| Crystal | Symmetry | System | Theory | Remark | Energy of substitution [eV] |
|---|---|---|---|---|---|
| L12 Ni3Ge | - | Pd_Ge, 1 in 8 | PBEsol | - | 2.16 |
| AlCl3 | - | Sn substituting for Al in a sheet, 1 in 8 | r2SCAN+rVV10 | - | 3.47 |
| Mg3Cd3S4Te2 | P3m1 | Se_Te (next to 1 Cd and 3 Mg), 1 in 8 | r²SCAN | - | -0.94 |
| hcp Ru | - | Fe_Ru, 1 in 36 | BLYP | doubtful: it includes the strain energy of another functional's geometry | 0.17 |